At the r2SCAN+U level, Ti6VO12 in P-1 shows a C45 of 21.4 GPa, a C46 of 4.9 GPa and a C56 of 4.4 GPa.